DFT results

- W2MoSi6 in C2/m, monoclinic, Ni on the Si site (Ni_Si) (next to 2 Mo, 5 Si and 3 W), 1 in 30: PBEsol electronic density of states near the Fermi level (within about 0.4 eV) 0.276 states/eV per atom